First-principles data

Crystal & System & Theory & Remark & Result \\
\hline
bare Ru(0001) & reaction Ta(NtBu)(NMe2)3 → C10H26N4Ta* + H* (by C-H scission; Ta(NtBu)(NMe2)3 = (tert-butylimido)tris(dimethylamido)tantalum) at a full inhibitor layer of (dimethylamino)trimethylsilane (bound by SiMe3(NMe2) → SiC5H14N* + ½ H2; 1.9 per nm²), 1.57 nm² cell, gas at 10 Pa & transition-state theory on optB88-vdW//r²SCAN+rVV10 & not checked against measurements; an unconfirmed saddle; the inhibitors move aside, over an unknown barrier; with estimated vibrations & Arrhenius activation energy of the reaction from the adsorbed state at 250 °C 1.22 eV; log10 of the first-order rate constant for reaction of the adsorbed species, in s⁻¹, at 250 °C -3.0 \\
OH-terminated amorphous HfO2 (6.7 OH nm⁻²) & reaction O-H* + ZnEt2 → O-ZnEt* + C2H6 (ZnEt2 = diethylzinc) at a full inhibitor layer of aniline (bound by aniline + OH* → C6H6N* + H2O; 4.2 per nm²), less one molecule per cell,, 1.19 nm² supercell, gas pressure 10 Pa & transition-state theory on rev-vdW-DF2//r²SCAN+rVV10 & not checked against measurements; one patch of a glass that a learned potential made; with estimated vibrations & log10(r_net / s⁻¹) per site at 150 °C, competing reactions neglected -2.4; log10(r_net / s⁻¹) per site at 250 °C, competing reactions neglected -2.2; log10(r_net / s⁻¹) per site at 350 °C, competing reactions neglected -2.0 \\
pristine W(110) & reaction [C5H14NSi]* + Y(MeCp)3 → MeCp* + [C5H14NSi]Y(MeCp)2* (Y(MeCp)3 = tris(methylcyclopentadienyl)yttrium) at a full inhibitor layer of (dimethylamino)trimethylsilane (bound by SiMe3(NMe2) → SiC5H14N* + ½ H2; 2.0 per nm²), 1.48 nm² supercell, gas pressure 10 Pa & transition-state theory on r²SCAN+rVV10 & not checked against measurements; from a constrained structure, not a true saddle; the product can fall back, so it assumes a further step that takes 1 s; with estimated vibrations & log10(r_net / s⁻¹) per site at 150 °C, competing reactions neglected -19.7; log10(r_net / s⁻¹) per site at 250 °C, competing reactions neglected -19.1; log10(r_net / s⁻¹) per site at 350 °C, competing reactions neglected -18.7 \\
bare Cu(111) & reaction [C6H6N]* + Hf(MeCp)2Me2 → Me* + [C6H6N]Hf(MeCp)2Me (Hf(MeCp)2Me2 = dimethylbis(methylcyclopentadienyl)hafnium) at a full inhibitor layer of aniline (bound by aniline → C6H6N* + ½ H2; 5.4 per nm²), 1.48 nm² cell, gas at 10 Pa & transition-state theory on optB88-vdW//r²SCAN+rVV10 & not checked against measurements; a surface atom is drawn up, over an unknown barrier; an inhibitor lifts off the surface, over an unknown barrier; an unconfirmed saddle; the separated products may be too high; with estimated vibrations & log10(r_net / s⁻¹) per site at 150 °C, competing reactions neglected -17.1; log10(r_net / s⁻¹) per site at 250 °C, competing reactions neglected -13.2; log10(r_net / s⁻¹) per site at 350 °C, competing reactions neglected -10.5 \\
bare TiN(100) & reaction [C5H7O2]* + Mo(CO)6 → [C5H7O2]Mo(CO)5* + CO at a full inhibitor layer of acetylacetone (enol) (bound by Hacac → C5H7O2* + ½ H2; 3.4 per nm²), less one molecule per cell,, 1.78 nm² cell & optB88-vdW//r²SCAN+rVV10 & not checked against measurements; from a constrained structure, not a true saddle & TS energy relative to separated reactants 1.82 eV; energy barrier with respect to the adsorbed state 2.35 eV \\
OH-terminated amorphous SiO2 (4.1 OH nm⁻²) & reaction RuCpEt(CO)2 → Ru(C5H5)Et(CO)* + CO (RuCpEt(CO)2 = dicarbonyl(cyclopentadienyl)(ethyl)ruthenium) at a full inhibitor layer of acetic acid (bound by AcOH + OH* → C2H3O2* + H2O; 3.4 per nm²), slab cell with a surface area of 1.45 nm² & r²SCAN+rVV10 & not checked against measurements; one patch of a glass that a learned potential made; the slab has a lower form & reaction energy to the adsorbed products, relative to the separated reactants 1.50 eV \\
pristine Mo(110) & reaction MoF6 → MoF5* + F* at a full inhibitor layer of butanal (bound by butanal → C4H7O* + ½ H2; 5.9 per nm²), slab cell with a surface area of 1.54 nm² & rev-vdW-DF2//r²SCAN+rVV10 & not checked against measurements; the inhibitors move aside, over an unknown barrier & reaction energy to the adsorbed products, relative to the separated reactants -0.60 eV \\